the reaction Ta(CH3O)5(NH3)* → Ta(CH3OH)(CH3O)4(NH2)* on N-terminated ε-TaN(10-11) by optB88-vdW//rev-vdW-DF2 (remark: this method puts whole depositions too far uphill) => reaction energy with each species adsorbed separately 0.59 eV
Ge(110) with a single hydrogen atom chemisorbed on each first-layer germanium atom, etch step (*Ge)(*GeH)GeCl2 → the surface without it + GeCl2(g) (GeCl2 leaving; once the site has reacted with 1 HCl), 1.36 nm² slab model by HSE06-D3(BJ)//r²SCAN+rVV10 with a ωB97M-V cluster correction (remark: not checked against measurements) => reaction energy to the adsorbed products, before desorption 0.36 eV
reaction CH3OH* → CH3O* + H* on Ru(10-15) precovered with 1.2 DMPD per nm², 1.69 nm² cell, dmpd: 2,4-dimethylpentadienyl by optB88-vdW//rev-vdW-DF2 (remark: not checked against measurements) => reaction energy with each species adsorbed separately -0.79 eV
step Al(CH3CH(CH2)CH3)2(EtCp)* ⟶ Al(CH3CH(CH2)CH3)2* + (EtCp)* over Al-terminated Ni2Al3(10-11) by rev-vdW-DF2 (remark: this method puts whole depositions too far uphill; an adsorbate's ring lies on the surface, and has nearly left its metal) => reaction energy with each species adsorbed separately -0.69 eV
reaction iPr-amd* → CH3CH(CH3)NCCH3* + CH3CH(CH3)N* on Al/Cu-terminated η2-CuAl(001) (axes b < c < a), iPr-amd: N,N'-diisopropylacetamidinate by rev-vdW-DF2 (remark: not checked against measurements) => reaction energy with each species adsorbed separately 0.15 eV
reaction Zr(N(CH3)2)3(Cp)* → Zr(CH3NCH2)(N(CH3)2)2(Cp)* + H* on Si-terminated ZrSi2(021) (axes c < a < b) by optB88-vdW//rev-vdW-DF2 (remark: this method puts whole depositions too far uphill) => reaction energy with each species adsorbed separately -0.97 eV
Al2SiO5 (amorphous), reaction Al-O + HCl → Al-Cl + H-O of one molecule with one Al-O bond, one bond chosen for a low-lying TS, d(Al–O) = 1.92 Å, ∠Al–O–Al = 124° and 127° from this bond, 5 O on the attacked Al, 3 Al on the leaving O by PBE0-D3(BJ) on r²SCAN+rVV10 geometries (remark: the same calculation in r2SCAN+rVV10 missed its lab check on reaction energies; a learned potential made the glass; the search is unsure in glasses with a metal) => Δ_rE relative to the infinitely separated molecule and glass, negative if exoergic -1.05 eV
AlN(10-10), with one NH2 on each top Al and one H on each top N, etch step *Al + *NH + HCl(g) + H2O(g) → *Al-Cl + *NH-H + H2O(g) (HCl splitting its H-Cl bond over Al and NH, with H2O as the proton's relay), 0.93 nm² cell by HSE06-D3(BJ)//r²SCAN+rVV10 (remark: not checked against measurements) => energy of reaction for infinitely separated reactants and products 1.48 eV
Al(CH3)Cl2(ads) → AlCl2(ads) + CH3(ads) on Al/Cu-terminated θ CuAl2(101) by r²SCAN+rVV10//rev-vdW-DF2 (remark: this method puts whole depositions too far uphill) => reaction energy with each species adsorbed separately 0.18 eV
β-Si3N4(0001) with 6.0 NH2 and 6.0 NH per nm², reaction N-SiH2(NEt2)* + NH2 → N-SiH2(NH2)* + NEt2 (ligand's substitution by a radical; following N-H* + SiH2(NEt2)2 → N-SiH2(NEt2)* + HNEt2; the grafted Si is bonded to one NH of the surface), 1.50 nm² cell by HSE06-D3(BJ)//r²SCAN+rVV10 (remark: not checked against measurements) => E_rxn (separated products vs. separated reactants) -0.52 eV, reaction energy from separated reactants to adsorbed products, before desorption -0.81 eV, desorption energy of the gaseous product 0.29 eV
reaction Rh(MeCp)* → Rh(cyclo[C(CH2)CHCHCHCH])* + H* on Rh(211) precovered with 5.6 O per nm², lateral cell area: 1.07 nm² by optB88-vdW//rev-vdW-DF2 (remark: this method puts whole depositions too far uphill; the search may have missed a lower arrangement of the layer) => reaction energy with each species adsorbed separately -0.02 eV
elementary step Al(N(CH3)2)2* + RuCl2(CO)3* → Al(N(CH3)2)2Cl* + RuCl(CO)3* on RuAl(110) with mixed Al/Ru termination by r²SCAN+rVV10//rev-vdW-DF2 (remark: this method puts whole depositions too far uphill; the slab's lower magnetic state isn't used) => reaction energy with each species adsorbed separately -1.32 eV